DFT results

## Zn₄SeS₃ (space group P-43m), point defect Pt_Zn, chemically ordered alloy
DD-RSH-CAM results
r_min(Pt–S), charge state q = +2: 2.28 Å
Δr(Pt) from the lattice site, q = +2: 0.35 Å
r_min(Pt–S), charge state q = +1: 2.34 Å
Δr(Pt) from the lattice site, q = +1: 0.03 Å
r_min(Pt–S), charge state q = 0: 2.35 Å
Δr(Pt) from the lattice site, q = 0: 0.32 Å